Simulation summary

Within HSE06 hybrid DFT, ordered Cs₀.₇₅Li₀.₂₅Sn (Cmcm, No. 63) is found to have a computed energy band gap of 1.28 eV.
Within r2SCAN meta-GGA, NiFeSe₂ (P4/nmm, No. 129) is found to have a computed energy band gap of 0.00 eV.